formula & space group & functional & atomic volume [Å3/atom] \\
\hline
HfTiMoPt & I4/mmm & PBEsol & 16.5 \\
W2Si & P-3m1 & SevenNet-0 (machine-learned potential) & 15.3 \\
Pt2TiS2Se4 & Cm & r2SCAN+D3(BJ) & 20.8 \\
SnLaZn & P4/nmm & optB86b-vdW & 25.8 \\
RbClF2 & R-3m & r2SCAN & 25.9 \\
AuFeF6 & R-3 & r2SCAN & 13.6 \\
Ta2ZrC & C2/m & HSE06 & 16.2 \\
AlCu3Sr2 & Cm & PBEsol & 20.9 \\